TaV₂O₆ [No. 7] | a test of r²SCAN+U's magnetic order (no splitting calculated) (remark: not an altermagnet) | average altermagnetic splitting ⟨ΔE⟩ from HSE06: 0.000 eV